Simulation summary

compound	space group	case	functional	remark	result
ordered Sn₀.₂Ge₀.₈Te	R3m	-	PBEsol	-	unit-cell edge length a 4.214 Å; cell parameter along the c axis 52.94 Å; ρ 6.409 g/cc; average nearest-neighbor distance ⟨dNN⟩ 2.879 Å
L12 PdCu₃	Pm3̄m	-	WC	-	density of states N(E) averaged over approximately EF ± 0.2 eV 0.378 states/eV per atom; Fermi-surface average of vF 6.210 10⁵ m/s
ordered Cd₀.₅Zn₀.₅Se	R3m	biaxially strained by +3% in the (0001) plane, cell otherwise fixed	PET-OMAD-S+D3(BJ) (machine-learned potential)	-	strain energy 17.33 meV atom⁻¹; average of the two in-plane principal stresses (tension taken as positive) 3.558 GPa
Ge₂Bi₂SeTe₄	Cm	biaxially strained by +3% in the (001) plane, cell otherwise fixed	PBEsol	doubtful: the gap is so narrow that the bands may be inverted	directionally averaged hole effective mass (harmonic mean) 0.168 mₑ
YScSi₂O₇	C2	(001) in-plane biaxial strain of -1%	PBE	-	unit-cell edge length a 6.683 Å; unit-cell edge length b 8.688 Å; cell parameter along the c axis 4.779 Å; ρ 3.690 g/cc; average nearest-neighbor distance ⟨dNN⟩ 1.737 Å; minimum first-shell coordination distance d_min of Sc 2.112 Å
As₂SeS₂	-	two-dimensional crystal, in-plane εxx = εyy = +1%	PBE	-	conduction band minimum below the vacuum level 3.74 eV
NaTaSO₂	P4/mmm	(110) in-plane biaxial strain of +2%	LDA	-	εzz (z normal to the (110) plane) -1.303 %
RbCr₂O₆	Fd3̄m	-	PBE	-	magnetic moment per atom 0.11 μB per atom